Computed values

At the PBEsol+DMFT at 600 K with a fixed double counting level, Ba8Mo8O23 (I4/mmm) (double counting: fixed, bands: pbesol, kelvin: 600) shows a relative DMFT spectral weight of the magnetic ions at the poorer gap edge (taken as 0 for no gap or a gap set by a wide band) of 0.00 %.
At the DFT-r2SCAN level, YMo2N3 (P-62m) shows a net magnetization of 0.00 μ_B/atom.